Simulation summary

Li2TeCl6 (space group P-31c) by PET-OMat-S+D3(BJ) (machine-learned potential) => GH 13.67 GPa, isotropic Young's modulus in the Voigt–Reuss–Hill (VRH) scheme 34.09 GPa, maximum phonon frequency at Γ (simulation cell) 358.3 1/cm, energy per atom referenced to the P3̄1m-ordered phase with 67% unlike pairs -0.778 meV per atom, ν_VRH 0.247
CuRh₂Zr (space group I4/mmm, no. 139) by SevenNet-0 (machine-learned potential) => GH 17.72 GPa, isotropic Young's modulus in the Voigt–Reuss–Hill (VRH) scheme 51.64 GPa, single-crystal elastic constant C11 248.7 GPa, single-crystal elastic constant C12 153.0 GPa, single-crystal elastic constant C13 198.6 GPa, single-crystal elastic constant C33 203.6 GPa
uranium oxysulphide (space group P4/nmm, no. 129) by PBEsol => GH 60.46 GPa, isotropic Young's modulus in the Voigt–Reuss–Hill (VRH) scheme 158.7 GPa, single-crystal elastic constant C11 231.9 GPa, single-crystal elastic constant C12 101.1 GPa, single-crystal elastic constant C13 103.5 GPa, single-crystal elastic constant C33 194.0 GPa
GaO₇ScZn₄ (space group P6₃/mmc, no. 194) by PBEsol => GH 53.75 GPa, isotropic Young's modulus in the Voigt–Reuss–Hill (VRH) scheme 145.2 GPa, single-crystal elastic constant C11 241.3 GPa, single-crystal elastic constant C12 134.2 GPa, single-crystal elastic constant C13 111.1 GPa